Simulation summary

compound	symmetry	case	theory	maximum atomic moment m_max within PBEsol+U+V [Bohr magnetons]
CoHf4(AsO4)6	R-3	element: Co	PBEsol+U+V (U and V by linear response)	2.69
ZnMn12Al7Si11O44(AsO4)	P1	element: Mn	PBEsol+U+V (U and V by linear response)	4.34
Ta2MoO8	Cmcm	element: Mo	PBEsol+U+V (U and V by linear response)	0.00